Simulation summary

* Cl in place of Sc at the Σ = 3 (112) symmetric tilt grain boundary (tilt axis [1-10]) in L1_2 Al₃Sc, solute replacing Sc at 2.2 Å from the GB plane, coverage of 1 atom per 1.64 nm²: r2SCAN (remark: not checked against measurements; the solute relaxes over 1 Å off that site) segregation energy from substitutional solution in the Al₃Sc bulk (negative when the solute is bound) -0.41 eV